First-principles data

Calculations on subsurface interstitial H under the Al-terminated Al3Ti(110) surface (the most weakly bound atom of an adsorbed layer of 10.0 H atoms/nm² (7 per cell), with the others left on the surface, most stable site up to 2.15 Å deep) with rev-vdW-DF2 (remark: this method missed its lab check on pure metals) yield an E_rel with respect to H_ads of 0.31 eV.

Calculations on hydrogen interstitial in the subsurface region of TaSi2(10-12) (Si-terminated) (H coverage 9.8 atoms/nm² (10 per cell), most weakly bound atom at its most stable subsurface site within 2.15 Å of the surface, the rest staying adsorbed) with BEEF-vdW on rescaled rev-vdW-DF2 geometries (remark: the same calculation in rev-vdW-DF2 missed its lab check on pure metals; metastable, as a structure with another adatom moved lies lower; reference state: metastable, as a structure with another adatom moved lies lower) yield an E_rel with respect to H_ads of 1.01 eV.

Calculations on subsurface H interstitial in Mo(111) (1.9 H nm⁻², minimum-energy site for 2.15 Å ≤ depth ≤ 4.3 Å) with RPBE on rescaled rev-vdW-DF2 geometries (remark: the same calculation in rev-vdW-DF2 missed its lab check on pure metals) yield an E_rel with respect to H_ads of 1.07 eV.